MgZnSeS (space group R3m), hole carriers by r2SCAN + spin-orbit coupling -> highest power factor over relaxation time (300 K) 5.7 ×10¹⁰ W/(m K² s), highest power factor over relaxation time (600 K) 19 ×10¹⁰ W/(m K² s), highest power factor over relaxation time (900 K) 36 ×10¹⁰ W/(m K² s)
SrMg2WN4 (space group Pmn21), holes by HSE06 + spin-orbit coupling -> highest power factor over relaxation time (300 K) 22 ×10¹⁰ W/(m K² s), highest power factor over relaxation time (600 K) 41 ×10¹⁰ W/(m K² s), highest power factor over relaxation time (900 K) 45 ×10¹⁰ W/(m K² s)